Calculated properties

[transition-state theory on rev-vdW-DF2//r2SCAN+rVV10] bare W(110), reaction Hf(NMe2)4 → C8H23HfN4* + H* (by C-H scission; Hf(NMe2)4 = tetrakis(dimethylamido)hafnium) at a full inhibitor layer of CF3C2H4SH (bound by CF3C2H4SH → C3H4SF3* + ½ H2; 6.1 per nm²), 1.48 nm² cell, gas at 10 Pa (remark: not checked against measurements; from a constrained structure, not a true saddle; the final products' energy is unknown; with estimated vibrations): lg(r_net / s⁻¹) per site, competing pathways excluded, T = 150 °C = -98.9, lg(r_net / s⁻¹) per site, competing pathways excluded, T = 250 °C = -81.3, lg(r_net / s⁻¹) per site, competing pathways excluded, T = 350 °C = -69.3
[transition-state theory on HSE06-D3(BJ)//r2SCAN+rVV10] a-Al₂O₃ with 7.2 F/nm², reaction F* + MoCl5 → Cl* + MoFCl4, 1.11 nm² cell, gas at 10 Pa (remark: r2SCAN+rVV10 missed its lab check on sticking probabilities; includes a rearrangement of the surface; one patch of a glass that a learned potential made; other bonds change too; the adsorbed molecule has a nearly broken bond; the product can fall back, so it assumes a further step that takes 1 s; the slab has a lower form; with estimated vibrations): lg(r_net / s⁻¹) per site, competing pathways excluded, T = 150 °C = -0.8, lg(r_net / s⁻¹) per site, competing pathways excluded, T = 250 °C = -0.5, lg(r_net / s⁻¹) per site, competing pathways excluded, T = 350 °C = -0.6, lg(r_net / s⁻¹) per site, competing pathways excluded, T = 450 °C = -2.1